{"compound": "Ta4Fe7Ge6", "space_group": "Im-3m", "method": "DFT (r2SCAN)", "logarithmic derivative of the magnetic moment with respect to volume": 2.11, "bulk modulus −V(∂P/∂V) [GPa]": 167}
{"compound": "La2Ni3RuSb4", "space_group": "P-4m2", "method": "DFT (r2SCAN)", "logarithmic derivative of the magnetic moment with respect to volume": 1.85, "bulk modulus −V(∂P/∂V) [GPa]": 108}
{"compound": "La2NiPdN", "space_group": "P4/mmm", "method": "DFT (r2SCAN)", "logarithmic derivative of the magnetic moment with respect to volume": 3.20, "bulk modulus −V(∂P/∂V) [GPa]": 102}
{"compound": "Ca2MnIr4Ge3", "space_group": "P-4m2", "method": "DFT (r2SCAN)", "logarithmic derivative of the magnetic moment with respect to volume": 0.48, "bulk modulus −V(∂P/∂V) [GPa]": 145}
{"compound": "CaAg2RhF8", "space_group": "P2/m", "method": "DFT (r2SCAN)", "logarithmic derivative of the magnetic moment with respect to volume": 0.15, "bulk modulus −V(∂P/∂V) [GPa]": 27.5}
{"compound": "Ni8Zn2Sn", "space_group": "C2/m", "method": "DFT (r2SCAN)", "logarithmic derivative of the magnetic moment with respect to volume": 4.72, "bulk modulus −V(∂P/∂V) [GPa]": 182}
{"compound": "RuPd2Pt8", "space_group": "C2/m", "method": "DFT (r2SCAN)", "logarithmic derivative of the magnetic moment with respect to volume": 4.94, "bulk modulus −V(∂P/∂V) [GPa]": 236}
{"compound": "Ti4V2Mo5", "space_group": "P-1", "method": "DFT (r2SCAN)", "logarithmic derivative of the magnetic moment with respect to volume": 8.07, "bulk modulus −V(∂P/∂V) [GPa]": 173}